HSE06 hybrid DFT predicts that orthorhombic perovskite HfSrO3 (Pnma, No. 62) (temperature: 600) has a lattice thermal conductivity along the c axis at 600 K (BTE, HSE06) of 2.47 W m-1 K-1.